DFT results

hexagonal Ru2B3 [P63/mmc, No. 194], niobium substituting for ruthenium (NbRu), substituted fraction x = 1/16 by HSE06 -> substitution energy 0.66 eV
tetragonal MnPt14Pd [P4/mmm, No. 123] by BEEF-vdW -> DOS within ~0.4 eV of E_F 1.363 states/eV per atom, spin polarization around the Fermi energy 6.16 %, largest atomic spin magnetic moment 3.828 μ_B